Crystal & Symmetry & System & Functional & Remark & γ_surf [J m⁻²] \\
\hline
monoclinic calcium manganese aluminum fluoride (CaMnAlF7) & P2/m, no. 10 & (011) surface & r²SCAN+U & may be polar & 0.71 \\
SrAg4Au & P-6m2 & (20-21) surface & DFT (PBEsol) & - & 0.93 \\